formula	symmetry	system	theory	remark	result
TiSi₂	#63	Ca diffusion by exchange with a vacancy, Si-site substitution plus Si vacancy, a < c < b cell convention	r²SCAN	-	q_Bader(Ca) at the transition state 1.14 e; magnetic moment of Ca at the transition state 0 Bohr magnetons; V_rel (saddle point) 11.7 Å³; d_min(Ca-Si) at the TS 2.66 Å; d_min(Ca-Ti) at the TS 2.77 Å
h-BN	#194	complex formed by an interstitial H atom and a B vacancy defect, using measured cell parameters, net charge -2	r²SCAN	such values missed their lab check, which had only other elements	B 1s XPS binding energy shift from the pristine host (initial-state approximation, one atom 3.0 Å away from the defect center) -1.59 eV; B 1s XPS binding energy shift from the pristine host (initial-state approximation, one atom 3.3 Å away from the defect center) -1.66 eV
gas-phase conversion of Al(CH₃)₃ to Al(CH₃CH₂O)(CH₃)₂ via protonolysis by CH₃CH₂OH with release of CH₄	-	-	ωB97X-D3(BJ)	-	ΔS‡(298 K, 1 bar) relative to separated reactants on the singlet surface -171.7 J/(mol K); zero-point vibrational energy contribution to the enthalpy of activation from separated reactants along the singlet path -1.7 kJ/mol
uncovered (110) surface of TiO₂ with the rutile structure	-	ordered monolayer of the carboxylic acid C19H38O2 (R-COOH → RCOO* + H*, R = octadecyl, H* on a surface anion), 1-molecule cell, 2.61 molecules/nm²	BEEF-vdW on rev-vdW-DF2 geometries	not checked against measurements; sensitive to the slab's thickness	monolayer formation energy per molecule from the uncoated substrate and the vapor (negative values favorable) -2.45 eV